DFT results

| formula | space group | functional | bandgap pressure coefficient αP [meV/GPa] | calculated change in band gap per unit volumetric strain [eV] | calculated dE_g^dir/d ln V [eV] | hydrostatic bulk modulus [GPa] |
|---|---|---|---|---|---|---|
| Rb2MoO3(SeO3) | Pnma, #62 | r2SCAN | -87.4 | 2.30 | 2.09 | 26.3 |